DFT results

- cassiterite (SnO2), V(Sn) defect, charge -3, spin 1/2, about C1 symmetry, nucleus: Sn with 6 O at 2.06 to 2.07 Å, 3.56 Å from the atom with the most spin: hybrid DFT (HSE06) (remark: the isotropic part lacks core polarization) tin-119 hyperfine tensor eigenvalue with the smallest absolute value 21.8 MHz, ¹¹⁹Sn HFC tensor principal value (second largest in magnitude) 23.7 MHz, A(¹¹⁹Sn) principal value (largest in magnitude) 25.0 MHz
- alpha-quartz SiO2 (P3221), (N(O)–Sn(Si)) defect complex, charge 0, spin 1/2, about C1 symmetry, nucleus: Sn with 3 O at 1.91 to 1.92 Å and 1 N at 1.99 Å, part of the defect, 1.99 Å from the atom with the most spin: hybrid DFT (HSE06) (remark: the isotropic part lacks core polarization) tin-119 hyperfine tensor eigenvalue with the smallest absolute value 480 MHz, ¹¹⁹Sn HFC tensor principal value (second largest in magnitude) 509 MHz, A(¹¹⁹Sn) principal value (largest in magnitude) 532 MHz